According to rev-vdW-DF2, the decomposition of surface-bound HCHO to surface-bound CH2 and O on Ir(111) with 7.8 coadsorbed CO per nm² (slab cell with a surface area of 1.03 nm²) (remark: this method missed its lab check on clean surfaces' barriers; the layer rearranges into a higher form than its reference, and a lower one may exist) has a forward barrier E_a,fwd, referenced to the adsorbed reactant of 1.11 eV, an E_a of the reverse step, with the products adsorbed apart as the reference of 1.01 eV, an E_a,app (from the gas-phase reactant) of 0.41 eV and a ΔE_a,app (covered − clean), with gas-phase reference states of 0.51 eV.

At the r2SCAN+rVV10//rev-vdW-DF2 level, the reaction Ru(acac)2(CO)2* → Ru(acac)2(CO)* + CO* on Ru(0001) precovered with 5.7 NH per nm² (1.59 nm² cell, acac: acetylacetonate) (remark: the same calculation in rev-vdW-DF2 missed its lab check on clean surfaces' barriers) shows a forward barrier E_a,fwd, referenced to the adsorbed reactant of 0.27 eV.